Computed values

HfZr4N5 in I4/m, tetragonal
functional: the Boltzmann equation for a metal (r2SCAN, scaled by Ziman's formula, with PBEsol's spin-orbit correction)
phonon-limited resistivity at 77 K from the Ziman formula (r2SCAN, including any spin-orbit correction): 1.79 μΩ cm